Computed values

CsCdF2I (Pmmm); PBE+D3(BJ); average volume per atom: 27.3 A^3/atom
mercury manganese oxide (Hg2Mn3O8) (C2/m, #12); DFT-PBEsol; largest atomic spin magnetic moment: 2.425 Bohr magnetons
sodium cobalt oxide (Pmmn, #59), +2% uniaxial strain along [001]; SCAN; total magnetic moment per atom: 0.50 Bohr magnetons per atom
BaCaMg2Zn2 (Amm2), +2% biaxial strain in the (100) plane, other dimensions held; DFT-PBE; density of states N(E) averaged over approximately EF ± 0.4 eV: 0.668 states/eV per atom; average in-plane stress (tensile positive): 1.185 GPa